DFT results

PBEsol run on the Σ3 (331)/(5 5 11)[1-10] asymmetric tilt grain boundary in fcc Ir (remark: not checked against measurements) finished: separation work = 5.54 J/m²
PBE0-D3(BJ) run on gaseous Ga(OH) finished: Ga-L bond length (L bound through O) = 1.805 Å, q(Ga) of the central atom, IAO = 0.48 e, atoms-in-molecules (AIM) charge of the central Ga atom = 0.70 e
B3LYP-D4/C-PCM with no outer waters run on [Ni(HO₂)(H₂O)₅]⁺(aq), octahedral, triplet, ligand bound by 1 O, protonated at O; ligand, in any protonation state: peroxide finished: O–H bond length of the H with the most positive partial charge = 0.971 Å, ZPVE = 368.1 kJ mol⁻¹, coordination number of the Ni center = 6
transition-state theory on optB88-vdW//r2SCAN+rVV10 run on bare W(110), reaction [C5H7O2]* + Mo(NMe2)4 → NMe2* + [C5H7O2]Mo(NMe2)3* (Mo(NMe2)4 = tetrakis(dimethylamido)molybdenum) at a full inhibitor layer of acetylacetone (enol) (bound by Hacac → C5H7O2* + ½ H2; 2.7 per nm²), less one molecule per cell,, 1.48 nm² cell, gas at 10 Pa (remark: not checked against measurements; from a constrained structure, not a true saddle; its electronic state is in doubt; with estimated vibrations) finished: log10 of the first-order rate constant for reaction of the adsorbed species, in s⁻¹, at 250 °C = -17.3
PBE0-D3(BJ)/SMD//B3LYP-D4 with 12 explicit outer waters run on reaction [Sn(H₂O)₅]²⁺ + NO₃⁻ ⇌ [Sn(NO₃)(H₂O)₃]⁺ + 2 H₂O in aqueous solution, ligand, in any protonation state: nitrate (remark: the same calculation in ωB97M-V/SMD missed its lab check; the method's mean absolute error on like measurements is 2.2 log units) finished: log₁₀ K_bind (25 °C) = -0.8
PBE0-D3(BJ)//ωB97X-D3(BJ) run on dissociative ionization of gas-phase RuF₂Cl by electron impact to give RuF₂⁺ + Cl + 2e⁻ (remark: not checked against measurements) finished: reaction threshold energy from thermochemistry at 0 K = 12.83 eV
HSE06 run on V_O+H complex in a-InZnO with In:Zn = 1:1, mean over 3 sampled sites with 4 In nearby (remark: a learned potential made the glass; not checked against measurements; in r2SCAN it would probably ionise first at some sites) finished: minimum barrier for a single hop converting M–H to hydroxyl, q = +1 = 1.40 eV
B2GP-PLYP-D3(BJ)//ωB97X-D3(BJ) run on gas-phase dissociative ionization e⁻ + EtCHO → CH3CHCHO⁺ + H + 2 e⁻, parent molecule: propanal (remark: this method's mean absolute error is over its lab check's limit) finished: reaction threshold energy from thermochemistry at 0 K = 12.44 eV
RPBE run on (120) twin boundary in MnP-type NiSi (remark: not checked against measurements) finished: grain boundary energy = 1.032 J/m²
harmonic transition-state theory on optB88-vdW//rev-vdW-DF2 run on SiHF₂* → SiHF* + F* on the Si-terminated (101̄1) surface of hexagonal MoSi₂ (remark: the same calculation in rev-vdW-DF2 missed its lab check on barriers) finished: log10 of the reverse rate coefficient in s⁻¹ per surface site at 300 °C, for unit coverages of the reacting species = 10.3
HSE06 ΔSCF on r2SCAN+rVV10 geometries run on non-crystalline HfO₂ carrying 6.7 fluorine atoms per nm² of surface, O atom (in C2H3O2; bonded to C, and to Hf of the surface; one of 2 alike) of reacted acetic acid (split into C2H3O2 (on Hf) and H (on O)), θ = 0.84 nm⁻² (remark: not checked against measurements; one small patch, and a learned potential made the glass; the surface is metastable, as it has a lower form; other products may be lower) finished: E_B(O 1s) − E_B(O 1s, O bonded to C in AcOH gas) = -0.33 eV
HSE06 run on hexagonal lanthanum sesquioxide, Va_O center, charge -2, spin 1, on the O site with 4 La at a mean 2.39 Å, about C3v symmetry, nucleus: La with 6 O at 2.42 to 2.81 Å, with the most spin finished: spin-up minus spin-down electron count in the atom's Voronoi cell = 0.441 electrons, l = 0 projected spin population in the atom's PAW sphere = 0.009 electrons, spin-up minus spin-down p occupation in the atom's PAW sphere = 0.015 electrons, d contribution to the site's PAW-sphere spin magnetisation = 0.167 electrons, f-orbital spin population in the atom's PAW sphere = 0.014 electrons